Simulation summary

Formula & Space group & Case & Functional & Remark & Result \\
\hline
amorphous InGaZnO4 (cooled at 270 K/ps) & - & O atom (bonded to 1 In, 1 Ga and 2 Zn at 1.88 to 2.29 Å), defect-free, quenched sample 2 & LAK on r2SCAN geometries & such values missed their lab check; a learned potential made the glass & ¹⁷O quadrupole coupling constant (C_Q) 3.66 MHz \\
alpha-quartz SiO2 & P3221 & C on Si's site next to interstitial Cu, in its lowest form at each charge & HSEsol & not checked against measurements & Ω$_{rel}$ for q = +1 with E$_{F}$ at the valence-band maximum -28.7 Å^3; trace of the relaxation volume tensor for q = +1, E$_{F}$ at the CBM -12.0 Å^3; strain derivative of the defect formation energy, dE_f/dε, for biaxial tension in the (001) plane, q = +1, E$_{F}$ at the VBM 92 meV/%; minimum ∂E$_{form}$/∂ε over orientations, uniaxial tension along [100] with lateral relaxation, charge state +1, Fermi level at E$_{v}$ 9 meV/%; max ∂E$_{form}$/∂ε for [100] uniaxial stress, tension positive, maximum taken over orientations, charge state q = +1, ε$_{F}$ = VBM 57 meV/% \\
reaction Ru(C6H6)* + O* → Ru(cyclo[CCHCHCHCHCH])* + OH* on Ru(10-15) & - & - & harmonic transition-state theory on optB88-vdW//rev-vdW-DF2 & the same calculation in rev-vdW-DF2 missed its lab check on barriers & lg(k$_{f}$/s⁻¹) at 200 °C, site-normalised, unit coverages -5.6; lg(k$_{f}$/s⁻¹) at 300 °C, site-normalised, unit coverages -2.4; lg(k$_{f}$/s⁻¹) at 400 °C, site-normalised, unit coverages -0.1; log10 of the reverse rate constant in s⁻¹ at 300 °C, per site at unit coverages 1.3 \\